Calculated properties

otherwise H-terminated Si(001)-2×1, band of the Si-Ge stretch of GeH3 bonded to Si (mixed with the motion of the slab's own bonds; 2 modes per cell) at the reacting site after the step Ge2H6(g) → GeH3* + GeH3* (at the two atoms of one dimer (bare Si and bare Si)), simulation cell of 2.4 nm²; rev-vdW-DF2 (remark: the product may have lower forms; less sure, as it couples to atoms that were held); harmonic vibrational frequency (intensity-weighted average): 400 1/cm